DFT results

Crystal & Space group & System & Functional & Lowest antisite pair formation energy [eV] \\
\hline
tetragonal CsNaTe & P4/nmm & - & r²SCAN & 1.63 \\
monoclinic Ba2Mg3Si4 & C2/m & elements: metals & r²SCAN & 1.22 \\
orthorhombic Mg2ZrIn3 & Cmmm & - & r²SCAN & 0.64 \\
triclinic Ga9As8N & P1 & - & r²SCAN & 2.13 \\
orthorhombic Na3AgSe2 & Ibam & elements: metals & r²SCAN & -0.10 \\
triclinic Ni13Pd2 & P-1 & - & r²SCAN & 0.01 \\
tetragonal Fe3Ni2 & P4/mmm & - & r²SCAN & 0.35 \\
CdAs2 & I4122 & elements: metals & r2SCANh & 2.54 \\
rhombohedral Mg6Al7 & R-3m & - & r²SCAN & 0.43 \\
BaCu2SnSe4 & Ama2 & elements: metals & GGA-PBEsol & 1.45 \\
orthorhombic ZnGeN2 & - & elements: metals & r2SCANh & 2.04 \\
hexagonal Mn5Si3 & P63/mcm & - & r²SCAN & 2.67 \\